{"formula": "AlO6RuSr", "sg": "P312", "xc": "DFT-r2SCAN", "rms displacement along one axis at 298 K (Sr) [Å]": 0.102, "rms displacement along one axis at 298 K (Al) [Å]": 0.084, "rms displacement along one axis at 298 K (Ru) [Å]": 0.076, "rms displacement along one axis at 298 K (O) [Å]": 0.100}
{"formula": "Cd2NpSe6Tl3", "sg": "C2/m", "xc": "r2SCAN+rVV10", "mean Bader charge (Tl) [e]": 0.56, "mean Bader charge (Cd) [e]": 0.88, "mean Bader charge (Np) [e]": 1.87, "mean Bader charge (Se) [e]": -0.88}
{"formula": "LaO14P5", "sg": "P2_1/c", "case": "300 K", "xc": "DFT-r2SCAN", "frequency below which heat is carried (50%) [cm-1]": 60}
{"formula": "Ga2GeMnSr", "sg": "P4/mmm", "xc": "r2SCAN + spin-orbit coupling", "magnetic anisotropy constant [MJ/m³]": 0.071, "magnetic anisotropy energy [meV per magnetic atom]": 0.047}
{"formula": "FeMg14Sb", "sg": "P-6m2", "xc": "DFT-r2SCAN", "field gradient Vzz (Fe) [×10²¹ V/m²]": 1.62, "field gradient's asymmetry (Fe)": 0.17, "field gradient Vzz (Sb) [×10²¹ V/m²]": 4.18, "field gradient's asymmetry (Sb)": 0.17, "quadrupole coupling size (Sb) [MHz]": 54.9, "highest NQR line (Sb) [MHz]": 16.4}
{"formula": "Eu5(PO4)3Cl", "sg": "P63/m", "xc": "r2SCAN+U", "Curie temperature [K]": 4.6, "mean field temperature [K]": 8.4, "Curie Weiss temperature [K]": 6.7, "magnon bandwidth [meV]": 1.3, "spin wave stiffness [meV Å²]": 1.4, "exchange stiffness [pJ/m]": 0.06}
{"formula": "BiF6NaRb", "sg": "P-31c", "xc": "DFT-r2SCAN", "mean electron mass [electron masses]": 14.00}
{"formula": "C24H26N2O2Si2", "sg": "P-1", "xc": "r2SCAN+rVV10", "mean Bader charge (H) [e]": 0.03}